When benzoic acid adsorbed on SiOCH, modeled as methylated amorphous SiO2 with 2.8 Si-CH3 and 1.4 OH per nm² (1.45 nm² supercell) is calculated with transition-state theory on ωB97M-V//r²SCAN+rVV10 (remark: not checked against measurements; one patch of a glass that a learned potential made; the slab may have a lower form), the Arrhenius activation energy of molecular desorption (250 °C) is 0.81 eV, the log10 of the rate constant of molecular desorption in s⁻¹ (150 °C) is 8.4, the log10 of the rate constant of molecular desorption in s⁻¹ (250 °C) is 10.2, the log10 of the rate constant of molecular desorption in s⁻¹ (350 °C) is 11.5 and the log10 of the rate constant of molecular desorption in s⁻¹ (450 °C) is 12.3.
We ran transition-state theory on rev-vdW-DF2//r²SCAN+rVV10 on pentakis(dimethylamido)tantalum adsorbed on a full inhibitor layer of (dimethylamino)trimethylsilane (bound by SiMe3(NMe2) → SiC5H14N* + ½ H2; 2.0 per nm²), less one molecule per cell, on bare W(110) (1.48 nm² cell) (remark: not checked against measurements; its electronic state is in doubt; with estimated vibrations) and found that its Arrhenius activation energy of molecular desorption (250 °C) is 1.02 eV, its log10 of the rate constant of molecular desorption in s⁻¹ (150 °C) is 7.4, its log10 of the rate constant of molecular desorption in s⁻¹ (250 °C) is 9.8 and its log10 of the rate constant of molecular desorption in s⁻¹ (350 °C) is 11.3.
We ran transition-state theory on HSE06-D3(BJ)//r²SCAN+rVV10 on diethylzinc adsorbed on amorphous Al2O3 surface with an OH density of 7.2 nm⁻² (1.11 nm² supercell) (remark: not checked against measurements; one patch of a glass that a learned potential made; the slab has a lower form) and found that its Arrhenius activation energy of molecular desorption (250 °C) is 1.06 eV, its log10 of the rate constant of molecular desorption in s⁻¹ (150 °C) is 4.7, its log10 of the rate constant of molecular desorption in s⁻¹ (250 °C) is 7.1, its log10 of the rate constant of molecular desorption in s⁻¹ (350 °C) is 8.7 and its log10 of the rate constant of molecular desorption in s⁻¹ (450 °C) is 9.9.
We ran transition-state theory on optB88-vdW//r²SCAN+rVV10 on MoO2Cl2 adsorbed on a full inhibitor layer of 3-hexyne (bound by hexyne → C6H9* + ½ H2; 2.7 per nm²), less one molecule per cell, on bare Cu(111) surface (1.48 nm² supercell) (remark: not checked against measurements; with estimated vibrations) and found that its Arrhenius activation energy of molecular desorption (400 °C) is 1.26 eV, its log10 of the rate constant of molecular desorption in s⁻¹ (250 °C) is 5.2, its log10 of the rate constant of molecular desorption in s⁻¹ (400 °C) is 8.0 and its log10 of the rate constant of molecular desorption in s⁻¹ (550 °C) is 9.7.
We ran transition-state theory on r²SCAN+rVV10 on bis(cyclopentadienyl)dihydridomolybdenum adsorbed on β-Si3N4(0001) with 6.0 × 10¹⁴ cm⁻² OH and 6.0 × 10¹⁴ cm⁻² NH (1.50 nm² supercell) (remark: not checked against measurements; the slab has a lower form) and found that its Arrhenius activation energy of molecular desorption (250 °C) is 0.74 eV, its log10 of the prefactor of molecular desorption in s⁻¹ (250 °C) is 17.2, its log10 of the rate constant of molecular desorption in s⁻¹ (150 °C) is 8.5, its log10 of the rate constant of molecular desorption in s⁻¹ (250 °C) is 10.2, its log10 of the rate constant of molecular desorption in s⁻¹ (350 °C) is 11.3 and its log10 of the rate constant of molecular desorption in s⁻¹ (450 °C) is 12.1.
When MoCl5 adsorbed on a full inhibitor layer of HCOOH (bound by HCOOH → CHO2* + ½ H2; 7.2 per nm²), less one molecule per cell, on bare Mo(110) surface (1.54 nm² supercell) is calculated with transition-state theory on optB88-vdW//r²SCAN+rVV10 (remark: not checked against measurements; with estimated vibrations), the Arrhenius activation energy of molecular desorption (400 °C) is 2.13 eV, the log10 of the rate constant of molecular desorption in s⁻¹ (250 °C) is -2.5, the log10 of the rate constant of molecular desorption in s⁻¹ (400 °C) is 2.1 and the log10 of the rate constant of molecular desorption in s⁻¹ (550 °C) is 5.0.
We ran transition-state theory on optB88-vdW//r²SCAN+rVV10 on C6H6 adsorbed on bare Ru(0001) surface (1.01 nm² supercell) (remark: not checked against measurements) and found that its Arrhenius activation energy of molecular desorption (250 °C) is 2.13 eV, its log10 of the rate constant of molecular desorption in s⁻¹ (150 °C) is -8.5, its log10 of the rate constant of molecular desorption in s⁻¹ (250 °C) is -3.6, its log10 of the rate constant of molecular desorption in s⁻¹ (350 °C) is -0.4 and its log10 of the rate constant of molecular desorption in s⁻¹ (450 °C) is 2.0.
When HfCl4 adsorbed on (-111) facet of monoclinic HfO2 bearing 2.3 terminal and 2.3 bridging hydroxyl (OH) groups per square nanometer (1.31 nm² supercell) is calculated with transition-state theory on HSE06-D3(BJ)//r²SCAN+rVV10 (remark: not checked against measurements), the Arrhenius activation energy of molecular desorption (250 °C) is 3.13 eV, the log10 of the rate constant of molecular desorption in s⁻¹ (150 °C) is -19.6, the log10 of the rate constant of molecular desorption in s⁻¹ (250 °C) is -12.4, the log10 of the rate constant of molecular desorption in s⁻¹ (350 °C) is -7.6 and the log10 of the rate constant of molecular desorption in s⁻¹ (450 °C) is -4.1.